Computed values

- hcp Ru(0001) / Mo-terminated A15 Mo3Si(001) junction, listed from the bottom up, matched at 15:4 surface cells, strained by up to 1.1%, each crystal's close-packed rows turned from the last one's by 14°: r²SCAN (remark: this method missed its lab check; an idealized interface) work of adhesion (between the lower Ru and the upper Mo3Si) 5.04 J/m²
- NiAl(110)/TaN(111)/NiAl(110) sandwich with CsCl-type NiAl and 3 atomic planes of Ta-terminated rock-salt TaN, listed from the bottom up, matched at 8:11:8 surface cells, strained by up to 2.4%, each crystal's close-packed rows turned from the last one's by 8° then 8°: RPBE (remark: the same calculation in r2SCAN missed its lab check; an idealized interface) work of adhesion (between the TaN and the upper NiAl) 3.40 J/m²
- Cu(111) under a methylated silica monolayer that faces it with 4 hydroxyl groups per Si8O12 cell, a model of a low-k dielectric: r²SCAN+rVV10 (remark: not checked against measurements; an idealized interface) work of adhesion 0.297 J/m²
- the L12 Al3Sc(111) / 4 atomic planes of bcc W(110) / L12 Al3Sc(111) junction, listed from the bottom up, matched at 3:12:3 surface cells, strained by up to 2.6%, close-packed rows parallel, the two leads aligned: RPBE (remark: the same calculation in r2SCAN missed its lab check; an idealized interface) work of adhesion (between the W and the upper Al3Sc) 3.44 J/m²
- RuAl(110)/TaN(111)/RuAl(110) sandwich with CsCl-type RuAl and 7 atomic planes of Ta-terminated rock-salt TaN, listed from the bottom up, matched at 8:12:8 surface cells, strained by up to 3%, each crystal's close-packed rows turned from the last one's by 7° then 7°: GGA-PBEsol (remark: the same calculation in r2SCAN missed its lab check; an idealized interface) work of adhesion (between the TaN and the upper RuAl) 5.31 J/m²
- the fcc Rh(111) / 7 atomic planes of bcc Mo(110) / fcc Rh(111) junction, listed from the bottom up, matched at 6:5:6 surface cells, strained by up to 3%, each crystal's close-packed rows turned from the last one's by 19° then 19°, the two leads twinned: RPBE (remark: the same calculation in r2SCAN missed its lab check; an idealized interface) work of adhesion (between the Mo and the upper Rh) 4.11 J/m²
- L12 Al3Sc(111) / CsCl-type RhAl(110) junction, listed from the bottom up, matched at 5:12 surface cells, strained by up to 1.5%, each crystal's close-packed rows turned from the last one's by 19°: r²SCAN (remark: this method missed its lab check; an idealized interface) work of adhesion (between the lower Al3Sc and the upper RhAl) 2.53 J/m²
- fcc Cu(111) / W-terminated W5Si3-type W5Si3(110) junction, listed from the bottom up, matched at 12:2 surface cells, strained by up to 1.8%, close-packed rows parallel: RPBE (remark: the same calculation in r2SCAN missed its lab check; an idealized interface; a lower structure may exist) work of adhesion (between the lower Cu and the upper W5Si3) 2.86 J/m²
- coincidence interface of NiAl(110) with Ru(0001), matched at 8:15 surface cells, rotated by 30°, Ru strained by -0.2% and -2.2%: GGA-PBEsol (remark: the same calculation in r2SCAN missed its lab check; an idealized interface) work of adhesion 3.94 J/m²
- interface formed by the (0001) surface of hcp ruthenium and the (111) surface of fcc rhodium, listed from the bottom up, strained by up to 0.3%, close-packed rows parallel: RPBE (remark: the same calculation in r2SCAN missed its lab check; an idealized interface) work of adhesion (between the lower Ru and the upper Rh) 4.25 J/m²
- coincidence interface of Rh(111) with Ti-terminated TiN(111), matched at 16:13 surface cells, rotated by 13.9°, TiN strained by -0.4% and -0.4%: r²SCAN (remark: this method missed its lab check; an idealized interface; its electronic or magnetic state is unsure) work of adhesion 5.56 J/m²
- the hcp Ru(0001) / Mo-terminated W5Si3-type Mo5Si3(110) junction, listed from the bottom up, matched at 16:3 surface cells, strained by up to 1.3%, each crystal's close-packed rows turned from the last one's by 9°: r²SCAN (remark: this method missed its lab check; an idealized interface; a lower structure may exist) work of adhesion (between the lower Ru and the upper Mo5Si3) 4.82 J/m²